Simulation summary

TaHf2LuO8 (P1, triclinic) was studied in r2SCANh, where its ΔH_f equals -3.64 eV atom⁻¹.
MgLi2F4 (Imma, orthorhombic) was studied in r2SCAN+U, where its ΔH_f equals -3.45 eV atom⁻¹.
MnCoRhAs (F-43m) was studied in r²SCAN, where its ΔH_f equals -0.29 eV atom⁻¹.
Within r²SCAN, MgLiH3 (R3c, rhombohedral) is found to have a ΔH_f of -0.34 eV atom⁻¹.
Within r²SCAN, Rh3Y7 (P6_3mc, hexagonal) is found to have a ΔH_f of -0.60 eV atom⁻¹.
Sn2InRbSe6 (P1, triclinic) was studied in r2SCAN+rVV10, where its ΔH_f equals -0.70 eV atom⁻¹.
Within r2SCAN+rVV10, vanadium difluoride (VF2) (P4_2/mnm, tetragonal) is found to have a ΔH_f of -3.06 eV atom⁻¹.
Fe3MnSrAs3 (P4/nmm, tetragonal) was studied in PBE, where its ΔH_f equals -0.37 eV atom⁻¹.
Within r2SCAN+U, RuNiCl6 (R-3, rhombohedral) is found to have a ΔH_f of -0.74 eV atom⁻¹.
BeO2C2N2 (P-4m2, tetragonal) was studied in r2SCAN+rVV10, where its ΔH_f equals -0.85 eV atom⁻¹.
Within r²SCAN, CrFeY3N5 (Imm2, orthorhombic) is found to have a ΔH_f of -1.28 eV atom⁻¹.
Within r2SCAN+rVV10, MgBi2I2 (R-3m, rhombohedral) is found to have a ΔH_f of -0.68 eV atom⁻¹.
Sn2AuNi2Sb2 (R-3m, rhombohedral) was studied in r²SCAN, where its ΔH_f equals -0.13 eV atom⁻¹.
Within r2SCANh, PdBaO2 (Cmcm, orthorhombic) is found to have a ΔH_f of -1.81 eV atom⁻¹.
Within r²SCAN, V3CAs (Pnma, orthorhombic) (ISPIN = 1) is found to have a ΔH_f of -0.59 eV atom⁻¹.
Fe2CaTeF4 (R-3m, rhombohedral) was studied in r2SCAN+U, where its ΔH_f equals -2.41 eV atom⁻¹.
Within PBE, NbNaN2 (R-3m, rhombohedral) is found to have a ΔH_f of -0.77 eV atom⁻¹.
Within r2SCAN+rVV10, CuAgS2 (I-42d, tetragonal) is found to have a ΔH_f of -0.08 eV atom⁻¹.
PbPdF4 (P42/mmc) was studied in r²SCAN, where its ΔH_f equals -1.92 eV atom⁻¹.
Within r²SCAN, LiRb2PO4 (Cmc2_1, orthorhombic) is found to have a ΔH_f of -2.46 eV atom⁻¹.
SnHgTl2Se4 (I-42m, tetragonal) was studied in HSE06+D3, where its ΔH_f equals -0.43 eV atom⁻¹.
Within r²SCAN, Cs2TlGaH6 (Fm-3m) is found to have a ΔH_f of -0.10 eV atom⁻¹.
Within r²SCAN, EuLuAgS3 (C2/m) is found to have a ΔH_f of -1.82 eV atom⁻¹.
Within r2SCAN+U, Mn2V3O8 (P63mc) is found to have a ΔH_f of -2.33 eV atom⁻¹.